First-principles data

UAg2Tl2Se4 (space group C2/m), (010) surface, 4.2 Å film by DFT (PBEsol) → surface formation energy 0.46 J/m^2
scheelite-type holmium orthovanadate, (001) surface plane, 5.5 Å thin film by DFT (PBEsol) → surface formation energy 0.68 J/m^2
Pb3S2Se (space group P2_1/m), (100) surface plane, 14.6 Å thin film by LAK (remark: doubtful: it includes the strain energy of another functional's geometry) → surface formation energy 0.35 J/m^2
NiIrScMg (space group F-43m), (110) surface plane, 11.0 Å thin film by vdW-DF3-opt2 (remark: doubtful: it includes the strain energy of another functional's geometry) → surface formation energy 1.74 J/m^2